crystal	symmetry	case	functional	remark	result
CrPO5	Cc	neutral phosphorus vacancy defect (Vac_P), 28-atom supercell	DFT-r2SCAN	doubtful	largest atomic spin magnetic moment 0.366 μ_B
monoclinic tungsten(VI) oxide	P2_1/c	zirconium-for-tungsten substitution (Zr_W) (site 2 of 2), 1 out of 8	DFT-PBEsol	doubtful: the moment doesn't fit the electron count, so bands are partly filled on this k-mesh	M_tot per cell 1.333 μ_B; largest atomic spin magnetic moment 0.119 μ_B